formula, space group, method, result
ordered Mg0.2Zn0.8Te, I-4, r2SCAN, crystallographic density D_x 5.19 g/cc; E_hull (compound itself excluded from the hull) 10 meV per atom; atomization energy per atom 2.55 eV/atom
Co9Lu2Dy, R-3m, PBEsol, crystallographic density D_x 10.69 g/cc; E_hull (compound itself excluded from the hull) -9 meV per atom; density of states at the Fermi energy 1.28 per eV per atom